HSE06 hybrid DFT gives one F atom replacing one O atom in amorphous In-Ga oxide (In:Ga atomic ratio 1:2) (original O-site coordination: 1 Ga + 2 In at 1.83, 2.06 and 2.15 Å, respectively) (remark: a learned potential made the glass; not checked against measurements; one site in one model; one of its charges may have a lower form; it settled at another place or with other bonds; includes a lasting rearrangement of the glass) a transition level below conduction band (+1/-1) of -0.20 eV.

r2SCAN meta-GGA gives a substitutional chlorine impurity (Cl_O) in amorphous In-Ga-Zn-O of composition In:Ga:Zn = 4:2:3 (at the oxygen site whose three bonds to indium measured 2.05, 2.10 and 2.11 Å before defect formation) (remark: a learned potential made the glass; not checked against measurements; one site in one model; one of its charges may have a lower form; includes a lasting rearrangement of the glass; in a larger cell the conduction band may take its electrons) a transition level below conduction band (+1/-1) of -1.15 eV.

HSE06 (relaxed in HSE06) gives a-In-Ga-Sn-O (In:Ga:Sn = 1:1:1) containing an H_i defect (avg. over sites) (remark: a learned potential made the glass; not checked against measurements; the RPA puts such levels lower in energy; some of its traps are shallow in r2SCAN, and may ionise in a larger cell) a transition level below conduction band (+1/-1) of -0.60 eV and a transition level below conduction band (+1/-1, after any downhill hop at each charge) of -0.61 eV.

HSE06 (relaxed in HSE06) gives an interstitial O2 molecule in amorphous In-Ga-Zn oxide (In:Ga:Zn = 3:1:1) (void-adjacent site whose q = 0 configuration is triplet O2 with neither O metal-bound) (remark: a learned potential made the glass; not checked against measurements, and a related check on crystals missed; one site in one model; includes a lasting rearrangement of the glass) a transition level below conduction band (0/-2) of 0.56 eV and a transition level below conduction band (-1/-2) of 0.74 eV.

r2SCAN meta-GGA predicts that a-In-Ga-Sn-O (In:Ga:Sn = 4:1:1) containing an H_i defect (avg. over sites) (remark: a learned potential made the glass; not checked against measurements; the RPA puts such levels lower in energy; some of its traps are shallow in r2SCAN, and may ionise in a larger cell) has a transition level below conduction band (+1/-1) of -1.19 eV and a transition level below conduction band (+1/-1, after any downhill hop at each charge) of -1.18 eV.

HSE06 hybrid DFT predicts that oxygen interstitial (O_i) in amorphous In2O3 (site whose q = 0 relaxed structure is a peroxide, In–O distances 2.16 and 2.22 Å to one O and 2.11, 2.33 and 2.53 Å to its partner) (remark: a learned potential made the glass; not checked against measurements, and a related check on crystals missed; the RPA puts such levels lower in energy; one site in one model) has a transition level below conduction band (0/-2) of 0.68 eV.

HSE06 hybrid DFT predicts that N on O's site in amorphous Ga-Zn oxide (Ga:Zn = 5:1) (at an O site originally bonded to Ga at 1.84 Å, Ga at 1.86 Å, Ga at 2.01 Å) (remark: a learned potential made the glass; not checked against measurements, and a related check on crystals missed; the RPA puts such levels lower in energy; one site in one model; may include the glass's own relaxation; includes a lasting rearrangement of the glass) has a transition level below conduction band (+1/-1) of 1.58 eV.

DD-PBE0 predicts that a substitutional chlorine impurity (Cl_O) in amorphous In-Ga-Zn-O of composition In:Ga:Zn = 1:1:2 (O site originally coordinated by Ga (1.90 Å), two Zn (2.08 and 2.25 Å) and In (2.09 Å)) (remark: a learned potential made the glass; not checked against measurements; one site in one model; one of its charges may have a lower form; a lower form exists; includes a lasting rearrangement of the glass) has a transition level below conduction band (+1/-1) of -0.17 eV.

DD-PBE0 predicts that oxygen interstitial (O_i) in amorphous InGaZnO4 (at a site where it rests at charge 0 as a peroxide ion, with O bonded to Ga at 2.00 Å, Zn at 2.28 Å, and O bonded to Ga at 1.93 Å, Zn at 2.14 Å, In at 2.43 Å) (remark: a learned potential made the glass; not checked against measurements, and a related check on crystals missed; a single hole may be bound too weakly; one site in one model) has a transition level below conduction band (0/-1) of 1.18 eV, a transition level below conduction band (-1/-2) of 1.63 eV, a transition level above valence band (0/-1) of 2.12 eV and a transition level above valence band (-1/-2) of 1.67 eV.

r2SCAN meta-GGA predicts that interstitial hydrogen in amorphous tin zinc oxide (Sn:Zn = 1:1) (sample-averaged) (remark: a learned potential made the glass; not checked against measurements; the RPA puts such levels lower in energy) has a transition level below conduction band (+1/-1, between each charge's most stable site, counting only the hydride at -1) of -1.18 eV.

HISS predicts that one N atom replacing one O atom in amorphous In-Zn oxide (In:Zn atomic ratio 5:1) (at the oxygen site whose three bonds to indium measured 2.05, 2.09 and 2.09 Å before defect formation) (remark: a learned potential made the glass; not checked against measurements, and a related check on crystals missed; a single hole may be bound too weakly; one site in one model; may include the glass's own relaxation; includes a lasting rearrangement of the glass) has a transition level below conduction band (+1/0) of 0.71 eV, a transition level below conduction band (0/-1) of 0.95 eV, a transition level above valence band (+1/0) of 1.92 eV and a transition level above valence band (0/-1) of 1.68 eV.

HSE06 (relaxed in HSE06) gives one N atom replacing one O atom in amorphous Ga-Zn oxide (Ga:Zn atomic ratio 1:1) (on a host O site, original nearest neighbours Ga (1.85 Å), Ga (1.89 Å) and Zn (1.97 Å)) (remark: a learned potential made the glass; not checked against measurements, and a related check on crystals missed; one site in one model) a transition level below conduction band (+1/0) of 1.72 eV and a transition level above valence band (+1/0) of 1.14 eV.